Compound  Symmetry  Method  Remark  Energy of mixing from Ca3SeTe2 and Ba3SeTe2 in the P-3m1 structure [meV/atom]
Ba8CaSe3Te6  P31m  r²SCAN+D4  doubtful: it includes the strain energy of another functional's geometry  19.01